## additional Br atom adsorbed on the Si-terminated (10-12) surface of TaSi2 carrying 7.9 preadsorbed Br per nm², cell cross-section 1.53 nm^2
rev-vdW-DF2 results
remark: the surface itself rearranges; the layer rearranges into a higher form than its reference, and a lower one may exist; an adsorbed state may be short-lived; the layer has a lower arrangement that the search missed; may include a further rebuilding of the surface
net Bader charge of the adsorbate: -0.55 e
work function change upon adsorption, ΔΦ: -0.16 eV
maximum harmonic vibrational wavenumber of the adsorbate: 188 cm^-1

## Ir(MeCp)(cod) adsorbed on Ir(211) precovered with 7.7 NH per nm², 1.82 nm² cell, cod: 1,5-cyclooctadiene
rev-vdW-DF2 results
net Bader charge of the adsorbate: -0.03 e
work function change upon adsorption, ΔΦ: 0.06 eV
maximum harmonic vibrational wavenumber of the adsorbate: 3136 cm^-1

## TaCl adsorbed on Al-terminated Al3Ta(110) precovered with 2.9 I per nm², cell cross-section 1.4 nm^2
rev-vdW-DF2 results
remark: an adsorbed state may be short-lived
net Bader charge of the adsorbate: -0.01 e
work function change upon adsorption, ΔΦ: -0.02 eV
maximum harmonic vibrational wavenumber of the adsorbate: 309 cm^-1

## Si2Cl6 on an aminated monoclinic HfO2(001) slab with 3.8 bridging NH2 and 3.8 bridging OH per nm², intact molecule, surface coverage 0.95 nm^-2
r²SCAN+rVV10 results
remark: the surface is metastable, as it has a lower form
net Bader charge of the adsorbate: 0.05 e
vacuum level shift upon adsorption: 1.07 eV

## HCO adsorbed on Ru(0001) precovered with 1,5-cyclooctadiene at 1.3 molecules per nm², 1.59 nm² cell, cod: 1,5-cyclooctadiene
rev-vdW-DF2 results
net Bader charge of the adsorbate: -0.66 e
work function change upon adsorption, ΔΦ: 0.01 eV
maximum harmonic vibrational wavenumber of the adsorbate: 2845 cm^-1

## Ta(NtBu)(NEt2)3 adsorbed on Ge(100)-(2×1), with one OH and one H on each dimer, and every OH on the same side of the row, intact molecule, surface coverage 0.39 nm^-2
r²SCAN+rVV10 results
remark: at best metastable, as a reacted form is lower in r2SCAN+rVV10
net Bader charge of the adsorbate: 0.05 e
vacuum level shift upon adsorption: -0.32 eV

## SiHF2_ads on rhodium (100)
rev-vdW-DF2 results
net Bader charge of the adsorbate: 0.22 e
work function shift on adsorption at 1 adsorbate per 1.16 nm²: 0.25 eV
maximum harmonic vibrational wavenumber of the adsorbate: 2128 cm^-1

## (CH3)2NNH2 on CO/Mo(110) at a precoverage of 10.7 CO/nm², cell cross-section 1.12 nm^2
rev-vdW-DF2 results
net Bader charge of the adsorbate: 0.23 e
work function change upon adsorption, ΔΦ: -0.79 eV
maximum harmonic vibrational wavenumber of the adsorbate: 3342 cm^-1

## HfCp(NMe2)3 adsorbed on bare GaAs(110), intact molecule, surface coverage 0.74 nm^-2
r²SCAN+rVV10 results
net Bader charge of the adsorbate: 0.10 e
vacuum level shift upon adsorption: -1.17 eV

## WF6 adsorbed on α-cristobalite SiO2(101) with 4.9 Cl per nm², intact molecule, surface coverage 0.61 nm^-2
r²SCAN+rVV10 results
net Bader charge of the adsorbate: -0.03 e
vacuum level shift upon adsorption: 0.00 eV

## F2 on fluorinated anatase-phase TiO2(101) with terminal and bridging F densities of 5.2 and 5.2 nm⁻², intact molecule, surface coverage 0.86 nm^-2
r²SCAN+rVV10 results
remark: at best metastable, as a reacted form is lower in r2SCAN+rVV10
net Bader charge of the adsorbate: -0.01 e
vacuum level shift upon adsorption: -0.02 eV

## surface-bound CH3NC(CH3)NCH on aluminum-terminated NiAl(100)
rev-vdW-DF2 results
net Bader charge of the adsorbate: -2.31 e
work function shift on adsorption at 1 adsorbate per 1.0 nm²: -1.06 eV
maximum harmonic vibrational wavenumber of the adsorbate: 3054 cm^-1

## MeOH adsorbed on bare monoclinic ZrO2(001), intact molecule, surface coverage 0.93 nm^-2
r²SCAN+rVV10 results
remark: the surface is metastable, as it has a lower form; at best metastable, as a reacted form is lower in r2SCAN+rVV10
net Bader charge of the adsorbate: 0.02 e
vacuum level shift upon adsorption: -0.69 eV

## Co(Me-amd)2 adsorbed on Si-terminated CoSi2(111) precovered with 5.4 CH3 per nm², 1.49 nm² cell, Me-amd: N,N'-dimethylacetamidinate
rev-vdW-DF2 results
remark: the surface itself rearranges; an adsorbed state may be short-lived
net Bader charge of the adsorbate: -1.23 e
work function change upon adsorption, ΔΦ: -1.06 eV
maximum harmonic vibrational wavenumber of the adsorbate: 3092 cm^-1

## GaN(0001) with NH2 on three of every four top Ga atoms and NH3 on the fourth, with adsorbed XeF2, intact molecule, surface coverage 0.95 nm^-2
r²SCAN+rVV10 results
remark: the slab has an unscreened polarization field; at best metastable, as a reacted form is lower in r2SCAN+rVV10
net Bader charge of the adsorbate: -0.02 e
vacuum level shift upon adsorption: 0.03 eV

## HBr on fluorinated cubic bixbyite Y2O3(111) at 9.3 F nm⁻², intact molecule, surface coverage 0.52 nm^-2
r²SCAN+rVV10 results
remark: partly dissociated, with a bond stretched by over 18%; one of several forms of this termination; at best metastable, as a reacted form is lower in r2SCAN+rVV10; a bond of the surface opens
net Bader charge of the adsorbate: -0.06 e
vacuum level shift upon adsorption: 0.31 eV

## SiH2I2 on Si-precovered (8.8 nm⁻²), Si-terminated C54-TiSi2(111), cell cross-section 1.36 nm^2
rev-vdW-DF2 results
net Bader charge of the adsorbate: 0.00 e
work function change upon adsorption, ΔΦ: -0.22 eV
maximum harmonic vibrational wavenumber of the adsorbate: 2191 cm^-1

## Al(CH3)3Cl adsorbed on Al-terminated D023-ZrAl3(110)
rev-vdW-DF2 results
net Bader charge of the adsorbate: -0.90 e
work function shift on adsorption at 1 adsorbate per 1.47 nm²: 0.38 eV
maximum harmonic vibrational wavenumber of the adsorbate: 3030 cm^-1

## Mo(CO)6 adsorbed on Si-terminated tetragonal MoSi2(112) precovered with 4.8 H per nm², 1.65 nm² cell
rev-vdW-DF2 results
net Bader charge of the adsorbate: -0.06 e
work function change upon adsorption, ΔΦ: -0.08 eV
maximum harmonic vibrational wavenumber of the adsorbate: 2096 cm^-1

## SiH2CH3* on Si-terminated RhSi(011) (MnP prototype, b < a < c) at a preadsorbed F coverage of 10.1 nm⁻², cell cross-section 1.58 nm^2
rev-vdW-DF2 results
remark: the surface itself rearranges; the layer rearranges into a lower form than its reference; an adsorbed state may be short-lived; the layer has a lower arrangement that the search missed; may include a further rebuilding of the surface
net Bader charge of the adsorbate: 0.48 e
work function change upon adsorption, ΔΦ: -0.39 eV
maximum harmonic vibrational wavenumber of the adsorbate: 3068 cm^-1

## adsorbed RuH2(PF3)4 on the aluminum-terminated (100) surface of RuAl already bearing 2.5 CH3 per square nanometer, cell cross-section 1.61 nm^2
rev-vdW-DF2 results
remark: an adsorbed state may be short-lived
net Bader charge of the adsorbate: -0.25 e
work function change upon adsorption, ΔΦ: -0.34 eV
maximum harmonic vibrational wavenumber of the adsorbate: 1911 cm^-1

## SiH2Cl2 adsorbed on Ru/Si-terminated CsCl-type RuSi(110) precovered with 6.2 CO per nm², cell cross-section 0.97 nm^2
rev-vdW-DF2 results
net Bader charge of the adsorbate: -0.03 e
work function change upon adsorption, ΔΦ: -0.05 eV
maximum harmonic vibrational wavenumber of the adsorbate: 1705 cm^-1

## Si(OEt)4 adsorbed on fluorinated β-Ga2O3(010), with 2.9 terminal F and 8.7 bridging F per nm², intact molecule, surface coverage 0.73 nm^-2
r²SCAN+rVV10 results
remark: the surface is metastable, as it has a lower form
net Bader charge of the adsorbate: 0.27 e
vacuum level shift upon adsorption: -1.29 eV

## Al(CH3)2Cl adsorbed on Al-terminated γ-TiAl(110) precovered with 8.8 CH3 per nm², cell cross-section 1.37 nm^2
rev-vdW-DF2 results
remark: the surface itself rearranges; the layer rearranges into a lower form than its reference; an adsorbed state may be short-lived; the layer has a lower arrangement that the search missed; the search may have missed a lower arrangement of the layer; may include a further rebuilding of the surface; the layer is metastable
net Bader charge of the adsorbate: -0.59 e
work function change upon adsorption, ΔΦ: 0.15 eV
maximum harmonic vibrational wavenumber of the adsorbate: 3069 cm^-1